DFT results

formula  space group  theory  result
NaMgHf3N5  #8  r2SCAN  density 9.32 g/cm³; cohesive energy 6.20 eV/atom
GeTaWS7  #10  r²SCAN+rVV10  density 5.32 g/cm³; energy above competing phases 45 meV/atom; cohesive energy 4.97 eV/atom; states at Fermi level 0.03 per eV per atom